Computed values

[vdW-DF] trigonal Sn₄S₃Se₂Te₃ (No. 156), neutral sulfur antisite on the tin site (site 1 of 4), relative to the pure elements, supercell of 36 atoms (remark: doubtful: it includes the strain energy of another functional's geometry): energy of formation = 0.83 eV
[DFT-r2SCAN] tetragonal rubidium copper trichloride (RbCuCl₃) (No. 139), neutral chlorine monovacancy (6-fold site), relative to the pure elements, supercell of 40 atoms: energy of formation = 0.88 eV